{"compound": "O2 adsorbed on α-cristobalite SiO2(101) with 4.9 NH2 per nm²", "system": "coverage 0.61 per nm², intact", "method": "r²SCAN+rVV10", "remark": "the surface is metastable, as it has a lower form", "total Bader charge summed over the adsorbate atoms, net of nuclear charge [e]": -0.02, "adsorption-induced vacuum level shift [eV]": 0.03, "absolute value of the Hirshfeld magnetic moment on the adsorbate [Bohr magnetons]": 1.97}
{"compound": "SiH2CH3 adsorbate on the Ni/Si-terminated NiSi(111) surface carrying 1.9 C2H5C5H4 per nm²", "system": "in-plane cell area 1.54 nm²", "method": "rev-vdW-DF2", "q_Bader(ads) [e]": 0.00, "change in work function due to adsorption [eV]": 0.07, "highest-frequency harmonic mode of the adsorbate [cm-1]": 3017}
{"compound": "acetylacetone (enol) adsorbed on GaAs(100)-(2×2), ending in As dimers with one H each", "system": "not dissociated, surface concentration 0.78E14 cm-2", "method": "r²SCAN+rVV10", "total Bader charge summed over the adsorbate atoms, net of nuclear charge [e]": -0.05, "adsorption-induced vacuum level shift [eV]": -0.80}
{"compound": "EtSH adsorbed on GaN(0001), with three F for every four top Ga atoms", "system": "coverage 0.95 per nm², intact", "method": "r²SCAN+rVV10", "remark": "the slab has an unscreened polarization field; a bond of the surface opens", "total Bader charge summed over the adsorbate atoms, net of nuclear charge [e]": 0.31, "adsorption-induced vacuum level shift [eV]": -0.65}
{"compound": "AlH(CH3) on Al/Ni-terminated NiAl(110) with preadsorbed acac (2.4 nm⁻²)", "system": "1.64 nm² cell, acac: acetylacetonate", "method": "rev-vdW-DF2", "q_Bader(ads) [e]": 0.86, "change in work function due to adsorption [eV]": -0.01, "highest-frequency harmonic mode of the adsorbate [cm-1]": 3007}
{"compound": "CH3 adsorbate on the Si-terminated (111) surface of CoSi2 precovered with 4.0 C₅H₅ per nm²", "system": "in-plane cell area 1.49 nm²", "method": "rev-vdW-DF2", "remark": "the layer has a lower arrangement that the search missed", "q_Bader(ads) [e]": -0.65, "change in work function due to adsorption [eV]": -0.03, "highest-frequency harmonic mode of the adsorbate [cm-1]": 3029}
{"compound": "SiH3Cl/C54-TiSi2(111) (Si termination, CH3 precoverage 10.3 nm⁻²)", "system": "in-plane cell area 1.36 nm²", "method": "rev-vdW-DF2", "remark": "the surface itself rearranges; the layer rearranges into a lower form than its reference; the layer has a lower arrangement that the search missed; may include a further rebuilding of the surface", "q_Bader(ads) [e]": 0.00, "change in work function due to adsorption [eV]": -0.10, "highest-frequency harmonic mode of the adsorbate [cm-1]": 2199}
{"compound": "Me-amd adsorbed on Si-terminated NiSi2(111) precovered with 15.6 Si per nm²", "system": "1.15 nm² cell, Me-amd: N,N'-dimethylacetamidinate", "method": "rev-vdW-DF2", "remark": "the surface itself rearranges; the layer rearranges into a lower form than its reference", "q_Bader(ads) [e]": -0.84, "change in work function due to adsorption [eV]": -1.64, "highest-frequency harmonic mode of the adsorbate [cm-1]": 3091}
{"compound": "NH2 on Cl-precovered Mo(321) (7.2 Cl/nm²)", "system": "in-plane cell area 1.11 nm²", "method": "rev-vdW-DF2", "q_Bader(ads) [e]": -0.43, "change in work function due to adsorption [eV]": -0.16, "highest-frequency harmonic mode of the adsorbate [cm-1]": 3401}
{"compound": "O2* on Ir(111) with C5H5 preadsorbed at 1.2 nm⁻²", "system": "in-plane cell area 1.61 nm²", "method": "rev-vdW-DF2", "q_Bader(ads) [e]": -0.77, "change in work function due to adsorption [eV]": 0.16, "highest-frequency harmonic mode of the adsorbate [cm-1]": 692}
{"compound": "CO2 adsorbate on a tetragonal MoSi2(112) slab with Si termination and a pre-existing O adlayer of 12.1 atoms nm⁻²", "system": "in-plane cell area 1.24 nm²", "method": "rev-vdW-DF2", "remark": "the surface itself rearranges; the layer rearranges into a higher form than its reference, and a lower one may exist; the layer has a lower arrangement that the search missed; may include a further rebuilding of the surface", "q_Bader(ads) [e]": -1.66, "change in work function due to adsorption [eV]": -0.06, "highest-frequency harmonic mode of the adsorbate [cm-1]": 1159}
{"compound": "CH2C(CH2)NC adsorbed on Ni-terminated δ-Ni2Si(100) (axes b < a < c) precovered with 7.6 Si per nm²", "system": "in-plane cell area 1.05 nm²", "method": "rev-vdW-DF2", "q_Bader(ads) [e]": -1.60, "change in work function due to adsorption [eV]": -0.62, "highest-frequency harmonic mode of the adsorbate [cm-1]": 3059}